First-principles data

## MgCd2Hg2Se5 (R3m)
r2SCAN+SOC results
remark: doubtful: the gap is so narrow that the bands may be inverted
m_e*: 0.05 m_0

## Al2Hf2O7 (C2/m)
r2SCAN+D3(BJ)-ATM results
m_e*: 0.61 m_0

## PbRbH2 (C2)
r2SCAN meta-GGA results
m_e*: 0.37 m_0

## NaBeAs (P-6m2)
DFT (PBEsol) results
remark: doubtful
m_e*: 0.38 m_0

## Cd4ZnS2Se3 (R3m)
DFT (PBEsol) results
m_e*: 0.07 m_0

## MgSc2Se4 (R3m)
SCAN+rVV10 results
m_e*: 1.10 m_0

## Sc2Tl2SSe3 (P3m1)
DFT (PBEsol) results
m_e*: 0.88 m_0

## Al2GeS (I-42d)
DFT (PBEsol) results
m_e*: 0.31 m_0

## BaMnSO (P21/m)
r2SCAN+rVV10 results
m_e*: 0.74 m_0

## In2ThF6 (P-62m)
r2SCAN meta-GGA results
m_e*: 0.55 m_0

## Zn2SO (Pm)
PBEsol+D3 results
m_e*: 0.17 m_0

## KInO2 (P63/mmc)
optPBE-vdW results
m_e*: 0.31 m_0

## Al4InBP6 (P3m1)
DFT (PBEsol) results
m_e*: 0.15 m_0

## Sr3PCl3 (Pm-3m)
TASK results
m_e*: 0.47 m_0

## CdPb3TeS3 (Pmmm)
HSE06 hybrid DFT results
m_e*: 0.21 m_0

## PbMgCs2Se4 (I-42m)
MS-B86bl results
remark: doubtful
m_e*: 1.73 m_0

## AuKS2 (P4/mbm)
TASK results
m_e*: 0.78 m_0

## PbSn2SiO8 (C2/m)
r2SCAN+rVV10 results
m_e*: 0.22 m_0

## Sr2NaAsO (P4/mmm)
rMS-RPBEl results
m_e*: 0.24 m_0

## In4AlSb5 (Imm2)
r2SCAN+D3(BJ) results
m_e*: 0.03 m_0

## antimony telluride (Sb2Te3) (P21/m)
r2SCAN+rVV10 results
remark: doubtful: the gap is so narrow that the bands may be inverted
m_e*: 0.12 m_0

## Mg2CaNSb (P4/mmm)
r2SCAN meta-GGA results
m_e*: 0.10 m_0

## CaMg2SeS2 (Immm)
DFT (PBEsol) results
remark: doubtful
m_e*: 0.50 m_0

## BiMgTlBr6 (P312)
r2SCAN meta-GGA results
m_e*: 1.01 m_0

## TiBaN2 (P4/nmm)
r2SCAN meta-GGA results
remark: doubtful
m_e*: 0.31 m_0

## Zn2PbSiSbP3 (P1)
TASK results
remark: doubtful: the gap is so narrow that the bands may be inverted
m_e*: 0.28 m_0

## hexagonal strontium aluminate (P6322)
DFT (PBEsol) results
m_e*: 0.43 m_0

## LiYSTe (R-3m)
r2SCAN+D3(BJ) results
m_e*: 1.20 m_0

## VCsCl6 (C2/m)
HSE06 hybrid DFT results
remark: doubtful
m_e*: 2.85 m_0

## Au2CuPS4 (I-4)
HSE06 hybrid DFT results
m_e*: 0.18 m_0

## PbBi2HfO6 (R3)
DFT (PBEsol) results
m_e*: 0.88 m_0

## NaC2Se2 (C2/m)
DFT (PBEsol) results
remark: doubtful
m_e*: 1.58 m_0